First-principles data

GGA-PBEsol gives tetragonal Cs2GeBrCl4I (space group I4mm) an elastic constant C33 of 12.68 GPa, an elastic constant C44 of 8.04 GPa, a highest zone-centre vibration of the computed cell of 287.4 cm⁻¹, an energy of mixing from Cs2GeCl5I and Cs2GeBr5I in the I4mm structure of 0.934 meV/atom, a Poisson's ratio (Hill average) of 0.270 and a longitudinal speed of sound in a polycrystal of 2.247 km/s.
GGA-PBEsol gives Hf2AlB6 (space group P6/mmm) an elastic constant C33 of 386.6 GPa, an elastic constant C44 of 189.6 GPa, a Poisson's ratio (Hill average) of 0.182, a longitudinal speed of sound in a polycrystal of 7.493 km/s, a transverse speed of sound in a polycrystal of 4.670 km/s and an elastic Debye temperature of 728.1 K.
GGA-PBEsol predicts that tetragonal MoNi8 (space group I4/mmm) has an elastic constant C33 of 324.4 GPa, an elastic constant C44 of 144.6 GPa, a Poisson's ratio (Hill average) of 0.317, a longitudinal speed of sound in a polycrystal of 6.266 km/s, a transverse speed of sound in a polycrystal of 3.244 km/s and an elastic Debye temperature of 488.8 K.
GGA-PBEsol gives tetragonal Sc5PdGa4 (space group P4/mmm) an elastic constant C33 of 112.4 GPa, an elastic constant C44 of 67.56 GPa, a Poisson's ratio (Hill average) of 0.310, a longitudinal speed of sound in a polycrystal of 5.053 km/s, a transverse speed of sound in a polycrystal of 2.651 km/s and an elastic Debye temperature of 336.6 K.
r²SCAN predicts that trigonal Zr2N (space group P-3m1) has an elastic constant C33 of 308.9 GPa, an elastic constant C44 of 21.13 GPa, a Poisson's ratio (Hill average) of 0.371, a longitudinal speed of sound in a polycrystal of 5.642 km/s, a transverse speed of sound in a polycrystal of 2.554 km/s and an elastic Debye temperature of 337.2 K.
GGA-PBEsol gives rhombohedral Cu6Zn (space group R-3) an elastic constant C33 of 279.2 GPa, an elastic constant C44 of 48.39 GPa, a Poisson's ratio (Hill average) of 0.340, a longitudinal speed of sound in a polycrystal of 5.075 km/s, a transverse speed of sound in a polycrystal of 2.496 km/s and an elastic Debye temperature of 368.9 K.
GGA-PBEsol predicts that tetragonal Ta2Pd (space group P4/nmm) has an elastic constant C33 of 290.4 GPa, an elastic constant C44 of 93.87 GPa, a Poisson's ratio (Hill average) of 0.346, a longitudinal speed of sound in a polycrystal of 4.513 km/s, a transverse speed of sound in a polycrystal of 2.192 km/s and an elastic Debye temperature of 287.4 K.
GGA-PBEsol gives hexagonal Y3ZnGa3Ge2 (space group P-62m) an elastic constant C33 of 147.2 GPa, an elastic constant C44 of 54.04 GPa, a Poisson's ratio (Hill average) of 0.276, a longitudinal speed of sound in a polycrystal of 4.653 km/s, a transverse speed of sound in a polycrystal of 2.588 km/s and an elastic Debye temperature of 319.1 K.
GGA-PBEsol predicts that tetragonal Ta3V2C5 (space group I4/mmm) has an elastic constant C33 of 701.8 GPa, an elastic constant C44 of 181.3 GPa, a Poisson's ratio (Hill average) of 0.224, a longitudinal speed of sound in a polycrystal of 7.384 km/s, a transverse speed of sound in a polycrystal of 4.403 km/s and an elastic Debye temperature of 668.8 K.
GGA-PBEsol gives YNiSiN (space group P4/nmm) an elastic constant C33 of 336.9 GPa, an elastic constant C44 of 102.0 GPa, a Poisson's ratio (Hill average) of 0.287, a longitudinal speed of sound in a polycrystal of 6.785 km/s, a transverse speed of sound in a polycrystal of 3.706 km/s and an elastic Debye temperature of 519.3 K.
GGA-PBEsol gives Y4ScS4 (space group I4/m) an elastic constant C33 of 223.4 GPa, an elastic constant C44 of 29.22 GPa, a Poisson's ratio (Hill average) of 0.281, a longitudinal speed of sound in a polycrystal of 5.739 km/s, a transverse speed of sound in a polycrystal of 3.167 km/s and an elastic Debye temperature of 378.8 K.
HSE06+D3(BJ) predicts that trigonal SnPt4Se10 (space group P-3m1) has an elastic constant C33 of 50.06 GPa, an elastic constant C44 of 32.58 GPa and a Poisson's ratio (Hill average) of 0.254.